crystal	functional	remark	rate constant k_hop(400 °C) per path, easiest direction [s⁻¹]
single Ru adatom on Cu(111) with Zn in a quarter of its top layer	transition-state theory on RPBE with r2SCAN+rVV10's prefactor	not checked against measurements; the added element's arrangement is assumed; only a scale, as the barrier is under 3 kT	1.1e+11